We ran PBEsol on HSE06 geometries on a Rh(Ga) center in IGZO (InGaZnO4) [P2/m] (Ga and Zn ordered in rows, charge +1, spin 1/2, about Cs symmetry, nucleus: In with 6 O at 2.16 to 2.23 Å, 4.98 Å from the atom with the most spin, mean of 2 alike) and found that its NQCC of ¹¹⁵In is 183 MHz and its atomic spin population (Voronoi partitioning) is 0.000 electrons.
We ran r²SCAN on HSE06 geometries on an O(i) center in bixbyite indium sesquioxide (charge +1, spin 1/2, about C1 symmetry, nucleus: In with 6 O at 2.08 to 2.26 Å, 2.18 Å from the atom with the most spin) and found that its NQCC of ¹¹⁵In is 206 MHz and its atomic spin population (Voronoi partitioning) is -0.003 electrons.